We ran MACE-MPA-0 (machine-learned potential) on 2H-BaNiO3 in #194 (+1.5% biaxial (10-10) strain at constant perpendicular cell length) and found that its E_strained − E_unstrained is 4.998 meV atom⁻¹ and its average of the two in-plane principal stresses (tension taken as positive) is 3.842 GPa. We ran GAM on Al4PAs2Sb in P-42m (+1.2% uniaxial strain along [110]) and found that its E_strained − E_unstrained is 1.071 meV atom⁻¹ and its axial stress under uniaxial loading (tensile positive) is 1.204 GPa. When half-Heusler HfPdSn (biaxial ε∥ = -2.4%, (111) plane) is calculated with PET-OMat-S (machine-learned potential), the E_strained − E_unstrained is 17.71 meV atom⁻¹ and the average of the two in-plane principal stresses (tension taken as positive) is -5.729 GPa. We ran r²SCAN on chalcopyrite CuAlS2 (uniaxial [001] strain of +2%) and found that its E_strained − E_unstrained is 1.537 meV atom⁻¹ and its axial stress under uniaxial loading (tensile positive) is 1.373 GPa. When ScGaAl2N4 in #25 (biaxial ε∥ = +3%, (001) plane) is calculated with GGA-PBEsol, the E_strained − E_unstrained is 11.34 meV atom⁻¹ and the average of the two in-plane principal stresses (tension taken as positive) is 5.056 GPa. We ran GGA-PBEsol on B1 MgSe (uniaxial [001] strain of +3.6%) and found that its E_strained − E_unstrained is 7.930 meV atom⁻¹ and its axial stress under uniaxial loading (tensile positive) is 3.337 GPa. When AlN in #136 (uniaxially strained by +3% along [110], zero transverse strain) is calculated with GGA-PBEsol, the E_strained − E_unstrained is 9.816 meV atom⁻¹ and the axial stress under uniaxial loading (tensile positive) is 9.581 GPa. We ran PET-MAD-S 1.6 (machine-learned potential) on HfZrO4 in Cmmm (+1% biaxial strain in the (100) plane) and found that its E_strained − E_unstrained is 4.269 meV atom⁻¹ and its average of the two in-plane principal stresses (tension taken as positive) is 5.316 GPa.